First-principles data

PBEsol gives In4HfGeSi2O14 (space group No. 8) an energy of mixing from In2GeSiO7 and In2HfSiO7 in the Cm structure of 10.59 meV/atom.